{"formula": "InZn3O4", "sg": "I-42m, No. 121", "xc": "DFT (PBEsol)", "DOS within ~0.2 eV of EF [states/eV per atom]": 0.139, "VRH shear modulus G [GPa]": 33.07, "modulus of elasticity (Hill average) [GPa]": 91.41, "single-crystal elastic constant C11 [GPa]": 156.2, "single-crystal elastic constant C12 [GPa]": 115.7, "single-crystal elastic constant C13 [GPa]": 115.4}
{"formula": "Ta2Ge", "sg": "I4/mmm, No. 139", "xc": "r2SCAN meta-GGA", "DOS within ~0.2 eV of EF [states/eV per atom]": 0.415, "average electron speed at the Fermi level [10⁵ m/s]": 5.776, "ħω_p (directional average) [eV]": 4.927, "intraband plasma frequency ωp (E ∥ ab) [eV]": 4.596, "bare c-axis plasma frequency ωp,c [eV]": 5.529, "direction-averaged ρλ [10⁻¹⁶ Ω m²]": 14.07}
{"formula": "MgGa", "sg": "P-6m2", "xc": "HSE03", "DOS within ~0.2 eV of EF [states/eV per atom]": 0.342, "average electron speed at the Fermi level [10⁵ m/s]": 12.84}
{"formula": "Ca2Ag", "sg": "I4/mmm", "xc": "DFT-LDA", "DOS within ~0.2 eV of EF [states/eV per atom]": 0.802, "average electron speed at the Fermi level [10⁵ m/s]": 4.411}
{"formula": "Pt2CuIn", "sg": "Fm-3m", "xc": "r2SCAN meta-GGA", "DOS within ~0.2 eV of EF [states/eV per atom]": 0.420, "average electron speed at the Fermi level [10⁵ m/s]": 7.832, "ħω_p (directional average) [eV]": 7.249, "direction-averaged ρλ [10⁻¹⁶ Ω m²]": 8.404}
{"formula": "Co7Ag", "sg": "P4/mmm, No. 123", "xc": "rVV10+SOC", "DOS within ~0.2 eV of EF [states/eV per atom]": 1.180, "max. atomic spin moment ms [Bohr magnetons]": 1.665, "magnitude of the largest atomic orbital magnetic moment [Bohr magnetons]": 0.084}
{"formula": "ZrS", "sg": "P4/nmm, No. 129", "case": "under biaxial strain of +0.8% in the (110) plane", "xc": "rSCAN", "DOS within ~0.2 eV of EF [states/eV per atom]": 0.667, "energy relative to the unstrained structure [meV/atom]": 1.964, "average in-plane stress (σxx + σyy)/2 (tensile > 0) [GPa]": 2.196}
{"formula": "GaAuYMg", "sg": "F-43m, No. 216", "case": "uniaxial [110] strain of -1%", "xc": "DFT (PBEsol)", "remark": "doubtful", "DOS within ~0.2 eV of EF [states/eV per atom]": 0.334, "average electron speed at the Fermi level [10⁵ m/s]": 8.307}
{"formula": "IrNbTaTi", "sg": "F-43m, No. 216", "case": "under biaxial strain of -1.5% in the (001) plane", "xc": "WC", "DOS within ~0.2 eV of EF [states/eV per atom]": 0.717, "average electron speed at the Fermi level [10⁵ m/s]": 3.720, "energy relative to the unstrained structure [meV/atom]": 8.631, "average in-plane stress (σxx + σyy)/2 (tensile > 0) [GPa]": -5.998}
{"formula": "ZnCu4S4Te", "sg": "I-4", "xc": "DFT (PBEsol)", "DOS within ~0.2 eV of EF [states/eV per atom]": 0.650, "VRH shear modulus G [GPa]": 14.11, "modulus of elasticity (Hill average) [GPa]": 40.13, "single-crystal elastic constant C11 [GPa]": 97.32, "single-crystal elastic constant C12 [GPa]": 75.25, "single-crystal elastic constant C13 [GPa]": 82.71}
{"formula": "Cr7Mo", "sg": "I4/mmm, No. 139", "case": "under biaxial strain of +1% in the (001) plane", "xc": "SCAN+rVV10", "DOS within ~0.2 eV of EF [states/eV per atom]": 0.609, "energy relative to the unstrained structure [meV/atom]": 4.269, "average in-plane stress (σxx + σyy)/2 (tensile > 0) [GPa]": 5.830}
{"formula": "SiAs", "sg": "I4mm, No. 107", "xc": "HISS", "DOS within ~0.2 eV of EF [states/eV per atom]": 0.165, "average electron speed at the Fermi level [10⁵ m/s]": 18.23}
{"formula": "AlZnMo4C2", "sg": "P-6m2, No. 187", "xc": "HSE06 hybrid DFT", "DOS within ~0.2 eV of EF [states/eV per atom]": 0.337}
{"formula": "Ga2InPSb2", "sg": "P3m1, No. 156", "case": "pressure: 2 GPa", "xc": "DFT (PBEsol)", "DOS within ~0.2 eV of EF [states/eV per atom]": 0.090}
{"formula": "HfZrN2", "sg": "Pmmn, No. 59", "xc": "DFT-LDA", "DOS within ~0.2 eV of EF [states/eV per atom]": 0.311}
{"formula": "ZrMoRu", "sg": "I4mm", "xc": "HSE12s", "DOS within ~0.2 eV of EF [states/eV per atom]": 0.531, "average electron speed at the Fermi level [10⁵ m/s]": 4.557}
{"formula": "ZnCuHf4", "sg": "P4/mmm, No. 123", "xc": "r2SCAN+SOC", "DOS within ~0.2 eV of EF [states/eV per atom]": 0.603}
{"formula": "base-centered orthorhombic (BCO) TiNi", "case": "under biaxial strain of -1% in the (001) plane", "xc": "DFT (PBEsol)", "DOS within ~0.2 eV of EF [states/eV per atom]": 0.699, "average electron speed at the Fermi level [10⁵ m/s]": 2.096, "energy relative to the unstrained structure [meV/atom]": 1.632, "average in-plane stress (σxx + σyy)/2 (tensile > 0) [GPa]": -2.033}
{"formula": "MoTaAs2", "sg": "Imm2, No. 44", "case": "under biaxial strain of -2% in the (100) plane", "xc": "DFT-LDA", "DOS within ~0.2 eV of EF [states/eV per atom]": 0.360, "average electron speed at the Fermi level [10⁵ m/s]": 4.800, "energy relative to the unstrained structure [meV/atom]": 12.81, "average in-plane stress (σxx + σyy)/2 (tensile > 0) [GPa]": -6.254}
{"formula": "RhTa5", "sg": "P4/mmm, No. 123", "case": "under biaxial strain of -2% in the (001) plane", "xc": "SCAN+rVV10", "DOS within ~0.2 eV of EF [states/eV per atom]": 0.741, "average in-plane stress (σxx + σyy)/2 (tensile > 0) [GPa]": -6.404}
{"formula": "CrV3Zr2", "sg": "R-3m, No. 166", "xc": "HSE12s", "DOS within ~0.2 eV of EF [states/eV per atom]": 0.632}
{"formula": "GaIn2BSb4", "sg": "Pmm2, No. 25", "xc": "DFT-LDA", "DOS within ~0.2 eV of EF [states/eV per atom]": 0.065}
{"formula": "Zn6Mo", "sg": "Fm-3m, No. 225", "xc": "HISS", "DOS within ~0.2 eV of EF [states/eV per atom]": 0.427}
{"formula": "AlAuZr", "sg": "P6_3/mmc, No. 194", "case": "uniaxial [11-20] strain of +3%", "xc": "HSEsol", "DOS within ~0.2 eV of EF [states/eV per atom]": 0.607, "energy relative to the unstrained structure [meV/atom]": 10.38, "σ_uniaxial (tensile > 0) [GPa]": 5.079}
{"formula": "Re2N", "sg": "P6_3/mmc, No. 194", "xc": "HSEsol", "DOS within ~0.2 eV of EF [states/eV per atom]": 0.246}
{"formula": "Ti5HfSb2", "sg": "P-4m2", "xc": "HSE06 hybrid DFT", "remark": "doubtful: the average over energy may be far from the value at the Fermi level itself, and can even change the other way", "DOS within ~0.2 eV of EF [states/eV per atom]": 1.202}
{"formula": "NiB", "sg": "Pnma, No. 62", "xc": "HSE06 hybrid DFT", "DOS within ~0.2 eV of EF [states/eV per atom]": 0.257}
{"formula": "NiTaHfSi3", "sg": "Amm2, No. 38", "xc": "DFT (PBEsol)", "DOS within ~0.2 eV of EF [states/eV per atom]": 0.490, "VRH shear modulus G [GPa]": 77.74, "modulus of elasticity (Hill average) [GPa]": 200.6, "Poisson's ratio (Hill)": 0.290, "isotropic aggregate VP [km s⁻¹]": 5.316, "vt (polycrystal) [km s⁻¹]": 2.892}
{"formula": "VSrO2", "sg": "R-3m, No. 166", "case": "at the lattice parameters of CaVO2", "xc": "PBEsol+SOC", "DOS within ~0.2 eV of EF [states/eV per atom]": 0.916, "max. atomic spin moment ms [Bohr magnetons]": 2.220, "magnitude of the largest atomic orbital magnetic moment [Bohr magnetons]": 0.050}
{"formula": "Cr2HfSiC4", "sg": "P3m1, No. 156", "xc": "DFT (PBEsol)", "DOS within ~0.2 eV of EF [states/eV per atom]": 0.483}
{"formula": "SnCd4Se4Te", "sg": "R3m", "case": "on the lattice of SnGe4Se4Te", "xc": "rVV10", "DOS within ~0.2 eV of EF [states/eV per atom]": 0.176}
{"formula": "SnTa5", "sg": "Cmmm, No. 65", "xc": "r2SCAN meta-GGA", "DOS within ~0.2 eV of EF [states/eV per atom]": 0.626}